At the PET-OMAD-S (machine-learned potential) level, PdAg2Au2 (#59) (2 + 2 superlattice) shows a volume of 16.3 Å³ per atom.